r²SCAN+U predicts that Mg₆MnCrO₈ [P4/mmm] has a shear modulus G of 106 GPa, a Young's modulus E of 263 GPa, a Poisson coefficient of 0.24, a ρ_calc of 4.06 g cm⁻³, a bulk modulus (K) of 166 GPa and an elastic anisotropy (universal index) of 0.26.
When K2S2O7 (C2/c) is measured, the density is 2.512 g/cm³ (monoclinic). DFT (r2SCAN) gives potassium disulfate [C2/c] a shear modulus G of 12.7 GPa, a Young's modulus E of 32.9 GPa, a Poisson coefficient of 0.30, a ρ_calc of 2.58 g cm⁻³, a bulk modulus (K) of 25.7 GPa and an elastic anisotropy (universal index) of 1.7.
DFT (r2SCAN) predicts that GaAl14Si [Amm2] has a shear modulus G of 31.1 GPa, a Young's modulus E of 83.6 GPa, a Poisson coefficient of 0.34, a ρ_calc of 3.11 g cm⁻³, a bulk modulus (K) of 89.0 GPa and an elastic anisotropy (universal index) of 0.17.
DFT (r2SCAN) gives CrNi₃Pt₄ [I4/mmm] a shear modulus G of 99.4 GPa, a Young's modulus E of 258 GPa, a Poisson coefficient of 0.30, a ρ_calc of 15.6 g cm⁻³, a bulk modulus (K) of 214 GPa and an elastic anisotropy (universal index) of 0.47.
DFT (r2SCAN) predicts that CeRh₂O₅ [Pnma] has a shear modulus G of 77.2 GPa, a Young's modulus E of 207 GPa, a Poisson coefficient of 0.34, a ρ_calc of 7.78 g cm⁻³, a bulk modulus (K) of 217 GPa and an elastic anisotropy (universal index) of 0.25.
DFT (r2SCAN) predicts that ZrZn₄ [Fm3̄m] has a shear modulus G of 58.5 GPa, a Young's modulus E of 147 GPa, a Poisson coefficient of 0.26, a ρ_calc of 7.54 g cm⁻³, a bulk modulus (K) of 101 GPa and an elastic anisotropy (universal index) of 0.89.
DFT (r2SCAN) predicts that cobalt(II) dicyanamide [Pnnm] has a shear modulus G of 11.8 GPa, a Young's modulus E of 29.3 GPa, a Poisson coefficient of 0.24, a ρ_calc of 2.02 g cm⁻³, a bulk modulus (K) of 8.1 GPa and an elastic anisotropy (universal index) of 12.
r²SCAN+U gives MnFe₅(PO₄)₆ [P1] a shear modulus G of 42.1 GPa, a Young's modulus E of 116 GPa, a Poisson coefficient of 0.37, a ρ_calc of 3.51 g cm⁻³, a bulk modulus (K) of 148 GPa and an elastic anisotropy (universal index) of 1.9.